Computed values

- SiO2(101) (α-cristobalite, 4.9 single silanols/nm²), band of the Hf-N stretch of N bonded to two C and Hf (mixed with the rock of CH3 bonded to N; symmetric N-C stretch of CH3 bonded to N; the higher in wavenumber of 2 such; one mode per cell) at the reacting site after the step O-H* + HfCp(NMe2)3 → O-Hf(C5H5)(NMe2)2* + HNMe2, lateral cell size 1.6 nm²: r2SCAN+rVV10 (remark: the product may have lower forms) average bond length for the stretching mode 2.011 Å, Cartesian interatomic force constant along the bond 19.5 eV/Å², fraction of the band's vibrational character from the assigned motion 42 %
- β-Si3N4(0001) with 6.0 NH2/nm² and 6.0 NH/nm², band of the Si-C stretch of CH2 bonded to C and Si (2 modes per cell) at the reacting site after the step N-H* + Si(nPr)Cl3 → N-Si(nPr)Cl2* + HCl, lateral cell size 1.5 nm²: rev-vdW-DF2 (remark: the product may have lower forms) average bond length for the stretching mode 1.865 Å
- (10-10) surface of AlN with one OH group bonded to each outermost aluminum and one hydrogen atom to each outermost nitrogen, band of the symmetric Mo-O stretch of O bonded to Mo (one mode per cell) at the reacting site after the step O-H* + MoO2Cl2 → O-MoO2Cl* + HCl, lateral cell size 0.9 nm²: PBEsol (remark: the product may have lower forms) average bond length for the stretching mode 1.695 Å
- bare SnO2(110) in the rutile structure, band of the Sn-Cl stretch of Cl bonded to Sn (one mode per cell) at the reacting site after the step HfCl4 → HfCl3* + Cl*, lateral cell size 1.3 nm²: rev-vdW-DF2 (remark: the product may have lower forms) average bond length for the stretching mode 2.372 Å
- amorphous HfO2 surface with 6.7 OH groups per nm², band of the Hf-O stretch of OH bonded to Hf (mixed with the bend of OH bonded to Hf; 2 modes per cell) at the reacting site before the step O-H* + HfCl4 → O-HfCl3* + HCl, lateral cell size 1.2 nm²: r2SCAN+rVV10 (remark: one small patch, and a learned potential made the glass) average bond length for the stretching mode 2.010 Å, Cartesian interatomic force constant along the bond 14.5 eV/Å², fraction of the band's vibrational character from the assigned motion 63 %
- surface-hydroxylated α-Al2O3(0001) with bridge-bonded OH at an areal density of 15.3 nm⁻², band of the Hf-O stretch of OH bonded to Hf (mixed with the symmetric Al-O stretch of OH bonded to two Al and Hf; one mode per cell) at the reacting site after the step O-HfCl3* + H2O → O-HfCl2(OH)* + HCl (earlier: HfCl4 binds at O-H and loses Cl as HCl), lateral cell size 1.4 nm²: PBEsol (remark: the product may have lower forms) average bond length for the stretching mode 1.978 Å
- bare Mo(110), band of the symmetric Mo-C stretch of CH3 bonded to three Mo (mixed with the rock of CH3 bonded to three Mo; one mode per cell) at the reacting site after the step GaMe3 → GaMe2* + Me*, 1.1 nm² cell: PBEsol (remark: the product may have lower forms) average bond length for the stretching mode 2.313 Å
- clean Rh(111), band of the symmetric Mo-O stretch of O bonded to Mo and Rh (one mode per cell) at the reacting site after the step MoO2Cl2 → MoO2Cl* + Cl*, lateral cell size 1.0 nm²: r2SCAN+rVV10 (remark: the product may have lower forms) average bond length for the stretching mode 1.761 Å, Cartesian interatomic force constant along the bond 31.4 eV/Å²